{"compound": "InGaZnO4 (amorphous)", "system": "O atom (neighbours Ga at 1.87 Å (which has 4 O), Zn at 1.89 Å (4 O), Zn at 1.96 Å (4 O); 2.54 Å from the defect) at an O vacancy (charge 0; the missing O was bonded to 1 In and 3 Zn; nearest metals In at 1.6 Å, Zn at 1.8 Å, Zn at 2.2 Å, Zn at 2.6 Å and In at 3.2 Å)", "method": "LAK ΔSCF on r²SCAN geometries", "remark": "not checked against measurements; a learned potential made the glass", "O 1s XPS binding energy shift vs. the mean over O atoms in the defect-free film [eV]": -0.44}